Simulation summary

r²SCAN+rVV10 gives SrReCl6 (R-3) a mean Bader charge on strontium atoms of 1.66 e, a mean Bader charge on rhenium atoms of 1.85 e and a mean Bader charge on chlorine atoms of -0.59 e.

r²SCAN+rVV10 gives C$_{13}$H$_{11}$IN$_{2}$O$_{4}$S (P$\bar{1}$, no. 2) a mean Bader charge on carbon atoms of 0.02 e, a mean Bader charge on hydrogen atoms of 0.12 e, a mean Bader charge on oxygen atoms of -0.94 e, a mean Bader charge on nitrogen atoms of -0.57 e, a mean Bader charge on sulfur atoms of 3.19 e and a mean Bader charge on iodine atoms of 0.12 e.

DFT (r2SCAN) predicts that Sc4Zr (I4/m) has a mean Bader charge on scandium atoms of 0.74 e and a mean Bader charge on zirconium atoms of -2.93 e.

DFT (r2SCAN) gives NaAuS (Ccce, no. 68) a mean Bader charge on sodium atoms of 0.86 e, a mean Bader charge on gold atoms of -0.02 e and a mean Bader charge on sulfur atoms of -0.84 e.

DFT (r2SCAN) gives SrRh$_{2}$Si (Pmmn, no. 59) a mean Bader charge on strontium atoms of 1.30 e, a mean Bader charge on rhodium atoms of -0.96 e and a mean Bader charge on silicon atoms of 0.62 e.

DFT (r2SCAN) gives FrAl$_{2}$F$_{7}$ (P2/m, no. 10) a mean Bader charge on francium atoms of 0.96 e, a mean Bader charge on aluminum atoms of 2.65 e and a mean Bader charge on fluorine atoms of -0.89 e.

DFT (r2SCAN) predicts that Rh$_{2}$CrSn (P4/mmm, no. 123) has a mean Bader charge on rhodium atoms of -0.75 e, a mean Bader charge on chromium atoms of 0.91 e and a mean Bader charge on tin atoms of 0.60 e.

DFT (r2SCAN) gives Na$_{2}$Cu$_{2}$ZrS$_{4}$ (C2/m, no. 12) a mean Bader charge on sodium atoms of 0.87 e, a mean Bader charge on copper atoms of 0.44 e, a mean Bader charge on zirconium atoms of 2.14 e and a mean Bader charge on sulfur atoms of -1.19 e.